Calculated properties

DD-PBE0 on HSE06 geometries predicts that Zn on Si's site next to interstitial Li in diamond cubic Si [Fd-3m] (charge 0, spin 1/2, about C1 symmetry, nucleus: Si with 4 Si at 2.36 to 2.37 Å, 5.91 Å from the atom with the most spin) (remark: probably depends on the cell's size; the isotropic part lacks core polarization) has a Fermi-contact hyperfine coupling a for silicon-29 of -5.17 MHz and an A_dip(²⁹Si) (A∥ = A_iso + 2A_dip) of -4.24 MHz.
PBEsol on HSE06 geometries predicts that germanium-site ruthenium in tetragonal germanium oxide (charge +1, spin 3/2, about D2h symmetry, nucleus: Ru with 6 O at 1.91 to 1.94 Å, part of the defect and with the most spin) (remark: not checked against measurements; not a gapped ground state in this method) has a quadrupolar coupling constant of ruthenium-101 of 44.6 MHz.
ωB97X-D3(BJ) predicts that the product complex of the gas-phase protolysis Pt(CH3)3Cp + HI → Pt(CH3)3I + CpH (total electron spin 0) has a H-C internuclear distance for the bond formed in going from reactants to products of 1.10 Å and a Mayer bond order of the H–C bond formed in the reaction of 0.92.
r²SCAN predicts that Nb diffusion in the Rh bulk (remark: this method missed its lab check) has a Nb–V pair migration energy (Rh sites) of 1.98 eV.
HSE06 ΔSCF on r2SCAN+rVV10 geometries predicts that an O atom (in HO3; bonded to H and O) of reacted O3 (turned into HO3 (with H from the slab, on Ge)) on H/Ge(100)-(2×1) (1 ML, one H per dimer atom) (0.78 nm⁻² coverage) (remark: not checked against measurements; other products may be lower; less sure, as electrons probably drifted into a level that the hole pulls down) has an O 1s binding energy shift relative to O bonded to O in gas-phase O3 of -3.99 eV.
HSE06 gives Cu on La's site in hexagonal La2O3 [P-3m1] (remark: less sure for a partly filled d or f shell; r2SCAN misplaces the host's 4f levels; the host's gap may be too narrow; this method missed its lab check) a (+3/+2) CTL above the VBM of 0.85 eV, a (+3/+2) CTL below the CBM of 4.38 eV, a (−1/−2) CTL above the VBM of 2.48 eV and a (−1/−2) CTL below the CBM of 2.76 eV.
PBEsol ΔSCF on r2SCAN+rVV10 geometries gives a Zr atom (in Cl3Zr; bonded to 3 Cl, and to N of the surface) of the adsorbed product of the step ZrCl4 → ZrCl3* + Cl* on bare TiN (100) substrate (0.86 nm⁻² coverage) (remark: its lab check passed, but had no case like this; its calibration, in a metal, may not carry over; the product may have lower forms; less sure for a transition metal in a compound) a binding energy of the Zr 3d5/2 photoemission line (zero at the Fermi level, calibrated using one measured line) of 180.18 eV.
r2SCAN ΔSCF gives an O atom (of a hydroxyl; neighbours Ga at 1.92 Å (which has 5 O), In at 2.21 Å (6 O); H at 0.968 Å; 0.97 Å from the defect) at interstitial H (charge -1; as a hydroxyl; nearest metals Ga at 2.4 Å, In at 2.8 Å, Zn at 2.9 Å, Zn at 3.0 Å and Ga at 3.6 Å) in amorphous In-Ga-Zn oxide (In:Ga:Zn = 3:2:1) (remark: a learned potential made the glass; it may ionize in a larger cell; metals trap two of the electrons, and in HSE06 such forms are almost never as stable as charge +1; includes a lasting rearrangement of the glass; without the cell's charged background, about 0.2 eV higher per unit of positive charge) an O 1s XPS binding energy shift vs. the mean over O atoms in the defect-free film of 1.62 eV.